Computed values

formula; case; theory; remark; infrared intensity (per cell, summed over both in-plane directions) [km/mol]
amorphous SiO2 surface model (OH coverage = 4.1 nm⁻²); "band of the Si-O stretch of OH bonded to Si (mixed with the bend of OH bonded to Si; motion of the slab's own bonds; the higher in wavenumber of 2 such; one mode per cell) at the reacting site after the step O-H* + SiCl4 → O-SiCl3* + HCl, 1.5 nm² surface cell"; PBEsol; "not checked against measurements; one small patch, and a learned potential made the glass; another conformer than in r2SCAN+rVV10; the product may have lower forms; less sure, as it couples to atoms that were held; rough, from few k-points"; 26